Calculated properties

Within PBEsol, the (112̄0) face of FeCuSb (R3m, rhombohedral) (thickness t = 4.1 Å) is found to have a surface energy of 1.2 J/m2.

Within PET-OMat-S (machine-learned potential), the (0001) face of TaCs₂Br₆ (P3̄m1, trigonal) (thickness t = 6.3 Å) is found to have a surface energy of 0.0 J/m2.

Within HSE06, the (101̄0) face of InPd₃ (P6₃/mmc, hexagonal) (thickness t = 9.8 Å) (remark: doubtful: it includes the strain energy of another functional's geometry) is found to have a surface energy of 1.2 J/m2.

Within PBEsol, the (100) face of Ga₂Ni₂Ca (P4/nmm, tetragonal) (thickness t = 4.1 Å) is found to have a surface energy of 1.1 J/m2.

The (010) face of CuYCaTe₃ (P2₁/m, monoclinic) (thickness t = 4.2 Å) was studied in r2SCAN+rVV10+SOC (remark: doubtful: it includes the strain energy of another functional's geometry), where its surface energy equals 0.6 J/m2.

Within PBEsol, the (110) surface of Ra2CaSeO6 (Fm-3m) (5.9 Å film) is found to have a surface energy of 1.1 J/m2.

The (010) surface of SrSiO3 (Pna21) (16.9 Å film) was studied in r2SCAN+D3(BJ)-ATM, where its surface energy equals 0.7 J/m2.

The (101̄0) face of D019 SnTi₃ (P6₃/mmc, hexagonal) (thickness t = 5.1 Å) was studied in rev-vdW-DF2 (remark: doubtful: it includes the strain energy of another functional's geometry), where its surface energy equals 1.7 J/m2.

The (100) face of Sn₂InNi₂ (Pmmn, orthorhombic) (thickness t = 4.4 Å) was studied in PBEsol, where its surface energy equals 0.9 J/m2.

The (001) face of GaSrP (Pnma, orthorhombic) (thickness t = 8.7 Å) was studied in r2SCAN+rVV10, where its surface energy equals 0.8 J/m2.

Within PBEsol, the (110) surface of TaPd (P4/nmm) (4.6 Å film) is found to have a surface energy of 2.3 J/m2.

The (112̄0) face of Sc₂PBi (P6₃/mmc, hexagonal) (thickness t = 5.7 Å) was studied in PET-OMat-S (machine-learned potential), where its surface energy equals 1.1 J/m2.

Within PBEsol, the (100) surface of IrCu (C2/m) (17.1 Å film) is found to have a surface energy of 2.1 J/m2.

Within HSE12s, the (001) face of Pt₂Fe (I4/mmm, tetragonal) (thickness t = 22.6 Å) (remark: doubtful: it includes the strain energy of another functional's geometry) is found to have a surface energy of 1.3 J/m2.

Within PBEsol, the (110) face of ZrHf₄C₂N₃ (I4mm, tetragonal) (thickness t = 4.6 Å) is found to have a surface energy of 1.9 J/m2.

Within SevenNet-l3i5 (machine-learned potential), the (010) face of hafnium oxide (Pbcn, orthorhombic) (thickness t = 11.4 Å) is found to have a surface energy of 1.2 J/m2.

The (100) face of ZnPd₂LaMg (I4̄m2, tetragonal) (thickness t = 8.0 Å) was studied in SOGGA (remark: doubtful: it includes the strain energy of another functional's geometry), where its surface energy equals 1.2 J/m2.

Within PET-OMat-S (machine-learned potential), the (110) face of Al₃Ir₂La (Cmcm, orthorhombic) (thickness t = 6.2 Å) is found to have a surface energy of 1.3 J/m2.

The (100) face of AgPS (Pnma, orthorhombic) (thickness t = 11.8 Å) was studied in HSE06, where its surface energy equals 0.2 J/m2.

The (110) face of BiIrSc (F4̄3m, cubic) (thickness t = 11.3 Å) was studied in PET-OMAD-S (machine-learned potential), where its surface energy equals 1.1 J/m2.

The (101̄0) face of Sn₆CuCo (R3̄, rhombohedral) (thickness t = 5.3 Å) was studied in HSE06 (remark: doubtful: it includes the strain energy of another functional's geometry), where its surface energy equals 0.5 J/m2.

Within r2SCAN, the (101) face of BiU₂N₂ (I4/mmm, tetragonal) (thickness t = 7.4 Å) is found to have a surface energy of 1.1 J/m2.

The (100) face of WTa₂Zr₂C₅ (C2/m, monoclinic) (thickness t = 18.4 Å) was studied in r2SCAN+SOC (remark: doubtful: it includes the strain energy of another functional's geometry), where its surface energy equals 3.3 J/m2.

The (101) face of CuZrHf₄ (P4/mmm, tetragonal) (thickness t = 12.1 Å) was studied in MACE-MPA-0 (machine-learned potential), where its surface energy equals 1.9 J/m2.